Calculated properties

## lautite (CuAsS), (110) surface plane, 5.3 Å thick
vdW-DF-cx results
remark: doubtful: it includes the strain energy of another functional's geometry
surface energy γ: 0.66 J/m^2

## ScB4 (P4/mbm), (100) surface, 13.8 Å film
SevenNet-0 (machine-learned potential) results
surface energy γ: 2.00 J/m^2

## trigonal ScAl2Si2 (0001) (P-3m1), 12.3 Å thick
DFT (LDA) results
surface energy γ: 1.12 J/m^2

## tetragonal TiSiSb (100) (P4/nmm), 10.8 Å thick
DFT-r2SCAN results
surface energy γ: 1.44 J/m^2

## rhombohedral TiCuAl2 (11-20) (R-3m), 5.6 Å thick
DFT-HSE06 results
remark: doubtful: it includes the strain energy of another functional's geometry
surface energy γ: 1.26 J/m^2

## monoclinic Pb2SeO4F2 (110) (C2/c), 8.7 Å thick
SevenNet-0 (machine-learned potential) results
surface energy γ: 0.22 J/m^2

## RbMnSe2 (I-4m2), (100) surface, 3.9 Å film
DFT-r2SCAN results
surface energy γ: 0.40 J/m^2

## rhombohedral AgCu2Sn4 (10-11) (R-3m), 3.7 Å thick
PET-MAD-S 1.6 (machine-learned potential) results
surface energy γ: 0.55 J/m^2

## tetragonal Mg3HfPd4 (110) (P4/mmm), 9.2 Å thick
WC results
remark: doubtful: it includes the strain energy of another functional's geometry
surface energy γ: 1.42 J/m^2

## orthorhombic In3Ga2As3Sb2 (010) (Imm2), 8.7 Å thick
DFT-PBEsol results
surface energy γ: 0.50 J/m^2

## orthorhombic Zr2PdSi2 (100) (Immm), 5.7 Å thick
DFT-r2SCAN results
surface energy γ: 2.20 J/m^2

## rhombohedral RhNiSi4 (11-20) (R-3m), 3.9 Å thick
DFT-PBEsol results
surface energy γ: 1.47 J/m^2

## Nb2CP (P63/mmc), (11-20) surface, 6.5 Å film
DFT-r2SCAN results
surface energy γ: 2.54 J/m^2

## orthorhombic Pd3Se2 (100) (Cmcm), 5.4 Å thick
DFT (LDA) results
remark: doubtful: it includes the strain energy of another functional's geometry
surface energy γ: 0.79 J/m^2

## hexagonal CaCuIn (10-10) (P-62m), 19.1 Å thick
DFT-HSE06 results
remark: doubtful: it includes the strain energy of another functional's geometry
surface energy γ: 0.88 J/m^2

## trigonal SrZnBiH (11-20) (P3m1), 9.0 Å thick
DFT-HSE06 results
surface energy γ: 0.50 J/m^2

## tetragonal Ca4FeO5 (100) (I4/m), 11.0 Å thick
DFT-r2SCAN results
remark: doubtful: the reference from which the result counts may be unsound
surface energy γ: 0.90 J/m^2

## tetragonal La5GaSe4 (100) (I4/m), 19.2 Å thick
DFT-PBEsol results
surface energy γ: 0.89 J/m^2

## tetragonal Rh3PtAl4 (110) (P4/mmm), 10.4 Å thick
DFT-HSE06 results
remark: doubtful: it includes the strain energy of another functional's geometry
surface energy γ: 1.85 J/m^2

## CdZn3Se2Te2 (R3m), (11-20) surface, 8.4 Å film
PET-OMat-S (machine-learned potential) results
surface energy γ: 0.22 J/m^2

## trigonal MgCd3Se3Te (11-20) (P3m1), 10.9 Å thick
r2SCAN+D3(BJ)+SOC results
remark: doubtful: it includes the strain energy of another functional's geometry
surface energy γ: 0.42 J/m^2

## monoclinic ScNi8P2 (001) (C2/m), 6.7 Å thick
r2SCAN+rVV10 results
surface energy γ: 2.37 J/m^2

## Pb2CdSe2Te (Immm), (010) surface, 6.1 Å film
r2SCAN+rVV10+SOC results
remark: doubtful: it includes the strain energy of another functional's geometry
surface energy γ: 0.27 J/m^2

## tetragonal CrNi4 (101) (I4/m), 8.7 Å thick
SevenNet-0 (machine-learned potential) results
surface energy γ: 2.44 J/m^2